Calculated properties

At the harmonic transition-state theory on r2SCAN+rVV10//rev-vdW-DF2 level, the surface reaction MoOCl₂_ads → MoOCl_ads + Cl_ads on single-crystal Mo(110) (remark: the same calculation in rev-vdW-DF2 missed its lab check on barriers) shows a log10 of the forward rate constant in s⁻¹ at 200 °C of 11.7, a log10 of the forward rate constant in s⁻¹ at 300 °C of 11.8, a log10 of the forward rate constant in s⁻¹ at 400 °C of 11.9 and a base-10 logarithm of the per-site reverse rate constant in s⁻¹ at 300 °C and unit coverages of 5.9.

According to HSE06+rVV10 on r2SCAN+rVV10 geometries, one Pt atom on free-standing monolayer 1H-MoS2 with O in place of both S atoms of one column (remark: the same calculation in r2SCAN+rVV10 missed its lab check; a site away from the opening is lower) has an adsorption energy at the most stable site, relative to the isolated atom (positive = bound) of 2.57 eV and an energy relative to an adatom on the pristine sheet at its deepest site of 0.31 eV.

At the r2SCAN-D4//ωB97X-D3(BJ) level, the reaction SeOF₃(g) + e⁻ → SeF₃⁺(g) + O(g) + 2e⁻ (remark: not checked against measurements) shows a minimum energy thermochemically required for the reaction at 0 K of 11.80 eV.

According to DFT-HSE06, substitutional F on the O site in amorphous In-Ga-O (In:Ga = 1:1) (mean across 4 sites, defect anion's nearest neighbours 2 In and 1 Ga, Fermi level at Ec, referred to ½F₂ and ½O₂) (remark: a learned potential made the glass; not checked against measurements; some sites trap no further electrons) has a defect formation energy, q = +1 of -0.71 eV.

According to DFT-r2SCAN, low-density a-InGaZnO₄ (4.75 g/cm³) with interstitial O (site forming a peroxide in charge state 0, one O bonded to Ga (1.91 Å) and In (2.21 Å), the other to Zn (2.06 Å) and In (2.22 Å)) (remark: a learned potential made the glass; not checked against measurements, and a related check on crystals missed; a single hole may be bound too weakly; one site in one model; a lower form of another sort isn't counted) has an E_CBM - E(0/-) of 1.05 eV, an E_CBM - E(-/2-) of 0.95 eV, an E(0/-) - E_VBM of 0.03 eV and an E(-/2-) - E_VBM of 0.13 eV.

According to LDA + Landauer transport, Mn substituting for Al at the Σ3 (111)[1-10] symmetric tilt grain boundary in CsCl-type RuAl (6.49 solute atoms per nm²) (remark: the same calculation in r2SCAN missed its lab check on pure metals' clean boundaries; the solute hardly binds there; the solute's site lies off the boundary plane; what a magnetic solute adds depends strongly on the functional; may not be converged) has an increase in resistance-area product over the clean boundary of 0.32 fΩ m², an ASR (area-specific resistance) of 1.81 fΩ m², an average electron reflection coefficient of 71.5 % and an areal Landauer conductance of 0.3946 ×10¹⁵ S/m².

According to DFT-r2SCAN, As_Si in beta-silicon nitride (q = -3) has an atoms-in-molecules (AIM) charge of one nitrogen atom 3.0 Å from the defect's center of -2.31 e, an atoms-in-molecules (AIM) charge of one silicon atom 3.0 Å from the defect's center of 3.07 e, an atoms-in-molecules (AIM) charge of one nitrogen atom 3.1 Å from the defect's center of -2.32 e, an atoms-in-molecules (AIM) charge of one silicon atom 3.2 Å from the defect's center of 3.08 e, an atoms-in-molecules (AIM) charge of one nitrogen atom 3.6 Å from the defect's center of -2.32 e and an atoms-in-molecules (AIM) charge of one silicon atom 3.7 Å from the defect's center of 3.07 e.

According to transition-state theory on r2SCAN+rVV10, the reaction Si-C + H2O → Si-OH + H-C of one molecule with one Si-C bond in amorphous SiBCN with 8 at.% H (Si₂₈B₂₄N₅₄C₈H₁₀ model) (one site chosen for a low TS energy: bond length 1.82 Å, Si under attack bound to 3 N and 1 C, departing C bound to 1 B and 2 Si at 106° and 133° from the bond) (remark: not checked against measurements; the glass is a bond-switching model; other bonds change too; this glass's gap and easiest reactions may be those of defects; may be several orders of magnitude too high; the attacked bond doesn't fully break; counted from a lower form of the glass; no tunnelling or back reaction) has a log10 per-bond rate (s⁻¹, equilibrated with 1 bar of gas, 25 °C) of 1.9.